DFT results

With r2SCAN+rVV10//rev-vdW-DF2, we obtain for the reaction SiH3N(CH3)2* → N(CH3)2* + SiH3* on Si-terminated C54-TiSi2(111) precovered with 8.8 Br per nm² (1.36 nm² cell) (remark: the same calculation in rev-vdW-DF2 missed its lab check on clean surfaces' barriers; the layer has a lower arrangement that the search missed; the surface itself rearranges; the layer rearranges into a higher form than its reference, and a lower one may exist; the search may have missed a lower arrangement of the layer; may include a further rebuilding of the surface; the layer is metastable; only an estimate, as no saddle converged) an apparent activation barrier, referenced to the gas-phase reactant of 1.66 eV.
With transition-state theory on HSE06-D3(BJ)//r2SCAN+rVV10, we obtain for the reaction C2H5* → H* + C2H4(g) (β-hydride elimination; the group's β H atom goes to a surface P atom that is bonded to its site) at two bonded surface atoms (In-C2H5 and bare P) on InP(111)A-2×2, otherwise clean (1.80 nm² cell) (remark: not checked against measurements) a log10 k (k in s⁻¹) at 400 °C of 5.4, a log10 k (k in s⁻¹) at 550 °C of 6.7 and a log10 k (k in s⁻¹) at 700 °C of 7.6.
Calculations on an ordered monolayer of the thiol C4H10S (R-SH → RS* + ½ H2, R = butyl) on bare (111)-oriented aluminum surface with optB88-vdW on rev-vdW-DF2 geometries (remark: not checked against measurements; a thicker slab binds a little more weakly; a small difference, which magnifies errors) yield an energy change per molecule added on taking the packing density from 3.63 to 4.15 per nm² (negative if energy is released) of -1.5 eV and an energy change per molecule added on taking the packing density from 4.15 to 4.84 per nm² (negative if energy is released) of -1.3 eV.
Calculations on atomic O adsorbed on Al/Co-terminated CoAl(110) precovered with 6.6 O per nm² (0.91 nm² cell) with rev-vdW-DF2 yield a nearest surface Al distance from adsorbate O of 1.80 angstrom and a nearest surface Co distance from adsorbate O of 1.93 angstrom.
Calculations on a pair made of C on the Si site and Mg substituting for Si in 4H-silicon carbide (on the hexagonal site of Si and the quasi-cubic site of Si, net spin 2 μB at charge 0 and 1 μB at charge -1, in a metastable form at charge -1) with r2SCAN (remark: the spin is unsure; such values missed their lab check) yield a Franck–Condon energy EFC in final charge state 0, from the ground-state geometry of initial charge state -1 of 0.21 eV, a HR factor, q = 0, starting at the q = -1 geometry of 2.9, an effective phonon frequency ħΩ for charge state 0 in the 0/-1 configuration coordinate diagram of 57 meV, a Franck–Condon energy EFC in final charge state -1, from the ground-state geometry of initial charge state 0 of 0.26 eV, a HR factor, q = -1, starting at the q = 0 geometry of 3.3 and an effective phonon frequency ħΩ for charge state -1 in the 0/-1 configuration coordinate diagram of 67 meV.
With HSE06 on r2SCAN geometries, we obtain for a Zn atom (neighbours O at 1.87, 1.91 and 2.06 Å; nearest metal Ga at 2.66 Å; 1.68 Å from the defect) at an O vacancy with one H 3.4 Å away (charge 0; as H on metal; the missing O was bonded to 1 Ga and 3 Zn; the metals nearest to the vacant site are Zn at 1.7 Å, Ga at 1.8 Å, Zn at 2.0 Å, In at 3.2 Å and Ga at 3.5 Å) in amorphous In-Ga-Zn oxide (In:Ga:Zn = 3:2:1) (remark: a learned potential made the glass; this form is never the stable one in HSE06) a local s spin magnetization inside the PAW sphere of 0.036 electrons, a p-projected spin density integrated over the atomic PAW sphere of 0.050 electrons and a d-orbital spin population in the atom's PAW sphere of 0.018 electrons.
Calculations on NiCp(NO) adsorbed on Al-terminated NiAl(100) with optB88-vdW//rev-vdW-DF2 (remark: the same calculation in rev-vdW-DF2 missed its lab check; an adsorbate's ring lies on the surface, and has nearly left its metal) yield an adsorption energy (negative values indicate binding) of -4.04 eV and a formation energy (reference states: Ni(s), CH4(g), NH3(g), H2O(g), H2(g)) of 5.09 eV.
Calculations on P on Ge's site next to a vacancy of Ge in diamond-cubic Ge (space group Fd-3m) (at the measured lattice, charge -2, spin 1/2, about Cs symmetry, nucleus: Ge with 4 Ge at 2.45 to 2.49 Å, 4.33 Å from the atom with the most spin, mean of 2 alike) with DD-PBE0 on HSE06 geometries (remark: probably depends on the cell's size; sensitive to the k-mesh) yield a net spin within the atom's Voronoi cell of 0.034 electrons.
With DD-RSH-CAM, we obtain for the Si interstitial in GaAl3P4 (space group P-43m, no. 215) (an ordered alloy) (remark: a lower state may be missing; a charge may not be stable; this method missed its lab check) a (1-/2-) thermodynamic transition level above the valence band edge of 2.42 eV and a (1-/2-) thermodynamic transition level below the conduction band edge of 0.04 eV.
Calculations on the decomposition of surface-bound HCOOH to surface-bound CHOH and O on Mo(321) with 9.0 coadsorbed CO per nm² (1.11 nm² cell) with RPBE//rev-vdW-DF2 (remark: the surface itself rearranges; the layer has a lower arrangement that the search missed; the barrier may be too high, as the path starts above the reactants' lowest state; the layer rearranges into a higher form than its reference, and a lower one may exist; the search may have missed a lower arrangement of the layer) yield an energy barrier for the surface reaction from the adsorbed initial state of 0.29 eV.
Calculations on a pair made of Zn substituting for Al and an Al vacancy defect in alpha-aluminum oxide (space group R-3c, no. 167) (charge -1, spin 3/2, about C1 symmetry, nucleus: Al with 6 O at 1.82 to 2.00 Å, 3.71 Å from the atom with the most spin, mean of 2 alike) with r2SCAN on HSE06 geometries (remark: the ground state is unsure) yield an aluminum-27 nuclear quadrupole coupling eQV_zz/h of 3.32 MHz and a net spin within the atom's Voronoi cell of -0.005 electrons.
With r2SCAN, we obtain for diffusion of interstitial Mn in C-type yttria (path: the lowest for long-range travel, charge +3) (remark: depends on the cell's size; a rival form or path lies close; the supercell may bias an open shell's anisotropy; not checked against measurements) a lowest slope of migration energy vs. tensile biaxial strain in the (001) plane among hop orientations of -124 meV/%, a maximum ∂Em/∂ε_biax over orientations, (001) plane, tensile strain positive of 165 meV/%, a smallest signed change in migration barrier per unit tensile strain over all orientations, uniaxial stress along [110] of -136 meV/% and a highest change in migration barrier per unit tensile strain over all orientations, uniaxial stress along [110] of 138 meV/%.
Calculations on V_O near the HfSiO4/Si(001) interface (0.4 Å into the amorphous HfSiO4 from interface 1, the upper (001) face of Si against HfSiO4) with HISS (remark: one site in one model; shallow levels aren't counted; a lower structure may be missing) yield a stable charge state q for EF = EV (Si) of 2 e and a q at EF = E_CBM of Si of 0.00 e.
Calculations on adsorption of H2 on fluorinated anatase TiO2(101) bearing 5.2 terminal and 5.2 bridging F per nm² (coverage 0.86 per nm², intact) with r2SCAN+rVV10 yield a smallest interatomic distance between non-bonded adsorbate H and surface Ti atoms of 3.80 angstrom and a largest change in H-H bond length on adsorption of 0.002 angstrom.
Calculations on a shorted capacitor of polar (Pca21) ZrO2 (111) between Ru(0001) electrodes (6 cation planes thick, hcp Ru strained to fit the film, abrupt single-domain model, polarization counted from cubic fluorite, polarized from bottom to top, with one O vacancy just under cation plane 3 from the bottom (by its place in the cubic fluorite), on a site that is fourfold in the bulk, one per 46 Å², neutral cell) with r2SCAN+rVV10 (remark: not checked against measurements) yield an E_f(vacancy) (vs. O2 at 0 K, uncorrected) of 6.39 eV, a number of electrons accepted from the defect by the atoms of the bottom electrode itself, from Bader charge analysis of 0.05 and a number of electrons donated by the defect to the top electrode's own atoms (Bader analysis) of 0.04.
Calculations on isolated Pb atom on free-standing monolayer 1H-MoS2 containing a tilt grain boundary of misorientation angle 21.8° made of 5- and 7-membered rings with Mo-Mo homoelemental bonds with HSE06+rVV10 on r2SCAN+rVV10 geometries (remark: not checked against measurements) yield an Eb for penetration through the sheet, from the landing site of 4.13 eV.
With RPBE//rev-vdW-DF2, we obtain for HCOOH* → HCOO* + H* on Ru(0001) with 3.1 Me-amd per nm² (1.59 nm² cell, Me-amd: N,N'-dimethylacetamidinate) (remark: it binds differently on the clean surface; the clean surface's cell may differ in width) a difference in gas-referenced transition-state energy between the covered and clean surfaces (covered − clean) of 0.88 eV.
Calculations on the ligand-exchange pathway from Si(OCH3)4 + AlCl3 to SiCl(OCH3)3 + Al(CH3O)Cl2 in the gas phase with collision-limit rate theory on r2SCAN-D4//ωB97X-D3(BJ) (remark: not checked against measurements; no saddle was found, and the real rate may be far lower; the pair may be trapped as a complex) yield an upper-bound log₁₀[k∞(100 °C)/(cm³ molec⁻¹ s⁻¹)] of -12.1, an upper-bound log₁₀[k∞(200 °C)/(cm³ molec⁻¹ s⁻¹)] of -11.3, an upper-bound log₁₀[k∞(300 °C)/(cm³ molec⁻¹ s⁻¹)] of -10.8 and an upper-bound log₁₀[k∞(400 °C)/(cm³ molec⁻¹ s⁻¹)] of -10.4.
With HSE06, we obtain for a pair made of Sn substituting for In and interstitial O in c-indium(III) oxide (charge 0, spin 1/2, on the In site with 6 O at a mean 2.19 Å, about C1 symmetry) (remark: this charge is never the stable one) an integrated spin density summed over all In sites of -0.01 electrons, an integrated spin density summed over all O sites of 1.02 electrons and an integrated spin density summed over all Sn sites of -0.01 electrons.
Calculations on ZrO2:(Y,Mo) in the polar Pca2₁ phase, on 6.25% and 3.12% of cation sites respectively (stress-free, one quasi-random Zr29Y2MoO64 cell, uniform polarization reversal with the polar and spacer layers swapping roles) with LDA (remark: not checked against measurements) yield a polarization reversal barrier of 29.2 meV per formula unit, a total energy change on polarization reversal with the dopant configuration frozen of 0.9 meV per formula unit and a spontaneous polarisation along c, taken as half the switched charge of 55.8 μC/cm².
With rev-vdW-DF2, we obtain for the reaction Si2H6* + F* → SiH3SiH2* + HF* on Si-terminated tetragonal MoSi2(112) precovered with 14.5 F per nm² (1.24 nm² cell) (remark: this method missed its lab check on clean surfaces' barriers; the layer has a lower arrangement that the search missed; the barrier may be too high, as the path starts above the reactants' lowest state; the surface itself rearranges; the layer rearranges into a higher form than its reference, and a lower one may exist; may include a further rebuilding of the surface) a difference in gas-referenced transition-state energy between the covered and clean surfaces (covered − clean) of 1.53 eV.
With r2SCAN, we obtain for polar orthorhombic (Pca21) HfO2 with Ba on 6.25% of the cation sites and compensating vacancies on 3.12% of the O sites ((111) film at -2% biaxial strain, one quasi-random Hf30Ba2O62 cell, single domain, axis 1 the long one and 3 along the polarization as counted from fluorite) (remark: not checked against measurements) a piezoelectric tensor element e33 of -2.06 C/m2, a piezoelectric tensor element e31 of -1.70 C/m2, a piezoelectric tensor element e32 of -2.30 C/m2, a piezoelectric tensor element e15 of -0.44 C/m2 and a piezoelectric tensor element e24 of 0.46 C/m2.
Calculations on an O atom (bonded to 3 Ga; 3.24 Å from the defect) at interstitial H (charge -1; as a hydroxyl; nearest metals Ga at 2.3 Å, Ga at 2.5 Å, Ga at 2.5 Å, Zn at 3.0 Å and Zn at 3.5 Å) in a-GaZnO (Ga:Zn = 1:2) with r2SCAN (remark: not checked against measurements; a learned potential made the glass; metals trap two of the electrons, and in HSE06 such forms are almost never as stable as charge +1; without the cell's charged background, about 0.2 eV higher per unit of positive charge; with the core hole its sign may differ) yield an initial-state contribution to the O 1s binding energy shift from the average over O atoms in the defect-free film of 0.65 eV and a ΔEB(O 1s, initial state) with respect to the same site in the defect-free cell of -0.15 eV.
Calculations on Ti5Si3 (pentatitanium trisilicide) (space group P6_3/mcm, no. 193) (Mn5Si3-type structure, in tension along [0001], other stresses relaxed) with r2SCAN (remark: run without spin, though a magnetic state lies lower at the highest stress; past the first instability in r2SCAN) yield an elastic strain energy per atom under a tensile strain of 10% of 103.5 meV/atom, an elastic strain energy per atom under a tensile strain of 12.5% of 152.2 meV/atom, an elastic strain energy per atom under a tensile strain of 15% of 205.8 meV/atom, an elastic strain energy per atom under a tensile strain of 17.5% of 262.5 meV/atom, an elastic strain energy per atom under a tensile strain of 20% of 320.7 meV/atom and an elastic strain energy per atom under a tensile strain of 22.5% of 379.3 meV/atom.